{"compound": "Nb3Os/ZnO(10-10) stack", "method": "DFT (r2SCAN)", "interface energy E_int [J/m2]": 0.23}
{"compound": "NbSi2/ZnO(0001) stack", "method": "DFT (r2SCAN)", "interface energy E_int [J/m2]": -0.24}
{"compound": "C49-TiSi2/GaAs(110) stack", "method": "DFT (r2SCAN)", "interface energy E_int [J/m2]": 1.21}
{"compound": "LaB6/Si(100) stack", "method": "DFT (r2SCAN)", "interface energy E_int [J/m2]": 1.55}